We ran RPBE on an isolated Au adatom on Ag(111) under 1.5% biaxial compressive strain (remark: not checked against measurements) and found that its adatom migration barrier for hopping in the most favourable direction is 0.070 eV.
When a single Ti adatom on Mo(211) is calculated with RPBE (remark: the same calculation in r2SCAN+rVV10 missed its lab check on barriers), the adatom migration barrier for hopping in the most favourable direction is 0.396 eV, the ΔE_hop, second easiest direction is 2.047 eV and the adatom–surface atom exchange barrier, E_ex is 1.243 eV.